Simulation summary

| Formula | System | Functional | Core-level C 1s binding energy (from the vacuum level of the adsorbate-free surface, calibrated to one measured line) [eV] |
|---|---|---|---|
| adsorbate-free In₂O₃(111) in the bixbyite structure | C atom (bonded to 3 H and O) of intact adsorbed MeOH, coverage 0.56 per nm² | PBEsol ΔSCF on r2SCAN+rVV10 geometries | 291.87 |